First-principles data

Within r2SCAN on r2SCAN+rVV10 geometries, intact adsorbed pyridine on pristine (001) facet of m-HfO2 (surface coverage 0.95 nm⁻²) (remark: the surface is metastable, as it has a lower form; a bond of the surface opens) is found to have a ΔE_vac relative to the adsorbate-free surface of -1.10 eV.

Within DFT-HSE06, a substitutional ruthenium impurity at the aluminum site (Ru_Al) in ordered Sc0.125Al0.875N in Cm (ordered alloy, Wyckoff position 2a, coordinated by 4 N at an average distance of 1.91 Å) is found to have a minimum Ru–N interatomic distance in charge state 0 of 2.00 angstrom, an off-center displacement of Ru (charge state 0) of 0.35 angstrom, a minimum Ru–N interatomic distance in charge state -1 of 2.10 angstrom, an off-center displacement of Ru (charge state -1) of 0.10 angstrom, a minimum Ru–N interatomic distance in charge state -2 of 2.19 angstrom and an off-center displacement of Ru (charge state -2) of 0.27 angstrom.

An O atom (bonded to 1 In, 1 Ga and 2 Zn at 1.85 to 2.35 Å) in amorphous In-Ga-Zn oxide (In:Ga:Zn = 1:3:6) (defect-free, quenched sample 1) was studied in LAK on r2SCAN geometries (remark: such values missed their lab check; a learned potential made the glass), where its ¹⁷O quadrupolar coupling constant C_Q equals -2.73 MHz.

Within a mean-field microkinetic model on r2SCAN+rVV10//rev-vdW-DF2 (worse than guessing on published processes), thermal ALD, film: WSi2, starting surface: tetragonal WSi2(112), Si-terminated, pulse sequence: WCl5, SiHCl3, H2 (doses: 10 Pa for 2 s then 100 Pa for 10 s then 100 Pa for 10 s, with 5 s purges) (remark: this model missed its lab check; some by-products' volatility is assumed; saturation is unsure, as dense layers rebuild the surface; no growth of WSi2; that may be false, as this functional puts deposition too far uphill) is found to have a net number of Si atoms deposited per unit area per cycle at 300 °C of 0.00 atoms/nm², a net number of W atoms deposited per unit area per cycle at 300 °C of 0.00 atoms/nm², a net number of Si atoms deposited per unit area per cycle at 400 °C of -0.11 atoms/nm² and a net number of W atoms deposited per unit area per cycle at 400 °C of -0.051 atoms/nm².